Calculated properties

[rVV10] I (I4/mmm, #139): density of states within about 0.2 eV of the Fermi level = 0.513 states/eV per atom